LiPO3 (Cc, no. 9)
functional: G0W0 with the Bethe-Salpeter equation (from r2SCAN)
calculated optical band gap (G0W0-BSE): 8.24 eV
lowest zero-momentum exciton energy EX (G0W0/BSE): 8.24 eV
calculated exciton binding energy included in the optical gap: 1.57 eV

ordered Sr0.5Ca0.5O (R-3m, no. 166)
functional: G0W0 with the Bethe-Salpeter equation (from r2SCAN)
remark: estimated for the indirect exciton, with the direct one at 5.61 eV
calculated optical band gap (G0W0-BSE): 5.34 eV

cubic RbClO4
functional: G0W0 with the Bethe-Salpeter equation (from r2SCAN)
calculated optical band gap (G0W0-BSE): 7.53 eV
lowest zero-momentum exciton energy EX (G0W0/BSE): 7.54 eV
calculated exciton binding energy included in the optical gap: 1.74 eV

AgLi5S3 (Imm2, no. 44)
functional: G0W0 with the Bethe-Salpeter equation (from r2SCAN)
calculated optical band gap (G0W0-BSE): 3.89 eV
lowest zero-momentum exciton energy EX (G0W0/BSE): 3.89 eV
calculated exciton binding energy included in the optical gap: 0.34 eV